Calculated properties

LaBO$_3$ [Pnma, #62], window: 650 850
functional: r²SCAN
position of the strongest infrared absorption line in the range 650 to 850 cm⁻¹: 701 1/cm
integrated intensity of the strongest infrared band in the 650–850 cm⁻¹ region: 238 km/mol per formula unit
volume-normalized sum of IR mode intensities from 650 to 850 cm⁻¹: 3.85 km/mol per Å³
intensity of the strongest IR band in the 650–850 cm⁻¹ region relative to the total IR intensity at all frequencies: 6 %
maximum zone-center phonon frequency without the nonanalytic correction: 1381 1/cm